First-principles data

[r2SCAN] Ni2BiS (I-42d): electrons per atom (filled shells, S 3p) = 4.6, band centre from the Fermi level (filled shells, S 3p) = -5.71 eV